rev-vdW-DF2 run on reaction of adsorbed cyclo[C(CHCH)CHCHCHCH] with adsorbed O to adsorbed cyclo[C(CHC)CHCHCHCH] and OH on Ru(0001) (remark: this method missed its lab check) finished: activation barrier from the separately adsorbed reactants = 1.45 eV
r²SCAN+rVV10//rev-vdW-DF2 run on surface reaction MoO₂(C₂H₅)I* + H* ⟶ MoO₂I* + C₂H₆* on the Mo(110) slab (remark: the same calculation in rev-vdW-DF2 missed its lab check; only an estimate, as no saddle converged) finished: activation barrier from the separately adsorbed reactants = 1.09 eV